Calculated properties

compound & space group & functional & remark & mixing energy relative to Ag$_{2}$B$_{2}$S$_{3}$Se and Ag$_{2}$B$_{2}$Te$_{3}$Se in the C2 structure [meV per atom] \\
\hline
Ag2B2Te2SSe & C2 & HSE06 & doubtful: the cell and its end members may not have kept one structure & 4.651 \\